Calculated properties

greenockite (CdS), As_S defect, site fraction 1/18
functional: PBE+D3(BJ)
net spin magnetisation per cell: 0.998 μ_B
maximum atom-resolved spin moment: 0.225 μ_B